crystal  symmetry  theory  remark  E_f [eV atom⁻¹]
GeSi5  P2/m  DFT-PBEsol  -  0.01
YScIn2N4  P4mm  rSCAN  doubtful: it includes the strain energy of another functional's geometry  -1.00
Ga2AlInN2As2  Pm  DFT-PBEsol  -  -0.33
InAlPAs  Pmm2  DFT (r2SCAN)  -  -0.52
Ag2AuTlTiO4  P-42m  DFT (LDA)  doubtful: it includes the strain energy of another functional's geometry  -0.88
Au3AgBi2  I4/mmm  DFT-PBEsol  -  0.13
VNbC2  Pmm2  hybrid DFT (HSE06)  -  -0.12
Sr3InO  Pm-3m  DFT-PBEsol  -  -1.34